First-principles data

formula & symmetry & system & measured & theory & remark & E_f [eV atom⁻¹] \\
\hline
ZrTi3O8 & Cm & - & - & DFT (PBEsol) & doubtful: it includes the strain energy of another functional's geometry & -3.2 \\
Bi7AsSe4 & P3m1 & - & - & SevenNet-0 (machine-learned potential) & doubtful: it includes the strain energy of another functional's geometry & -0.2 \\
Cu6V2O7 & P2_1/c & - & - & PBE+U & - & -1.3 \\
ilmenite-type ZnGeO3 & - & - & - & DFT (PBEsol) & - & -1.6 \\
InGaTe2 & Pmn2_1 & - & - & rSCAN & doubtful: it includes the strain energy of another functional's geometry & -0.3 \\
In4PAs3 & Pmm2 & - & - & PET-MAD-S 1.6 (machine-learned potential) & - & -0.4 \\
In4P3Sb & R3m & - & - & DFT (PBE) & doubtful: it includes the strain energy of another functional's geometry & -0.2 \\
ScTaO4 & Pnc2 & - & - & DFT (PBE) & - & -3.3 \\
CdSnO2 & Cmc2_1 & - & - & DFT (LDA) & doubtful: it relaxed to a cell whose proportions differ from the given one's by over 8% & -1.4 \\
Mg2CdZnO4 & P4mm & - & - & MACE-MPA-0 (machine-learned potential) & - & -2.0 \\
KLaHf2O6 & P4/mmm & - & - & vdW-DF & doubtful: it includes the strain energy of another functional's geometry & -3.5 \\
NiAg & Cmmm & - & - & DFT (PBEsol) & - & 0.3 \\
HfZr3S8 & P-4m2 & - & - & DFT (PBE) & - & -1.3 \\
YGa2N3 & P3m1 & - & - & DFT (PBEsol) & doubtful: it includes the strain energy of another functional's geometry & -0.8 \\
HfC & P-6m2 & - & HfC (B1, Fm-3m): formation enthalpy = -230.3 kJ/mol (298 K) & PET-MAD-S 1.6 (machine-learned potential) & - & -0.3 \\
ReSSe & - & sheet & - & PET-OMAD-S (machine-learned potential) & - & -0.2 \\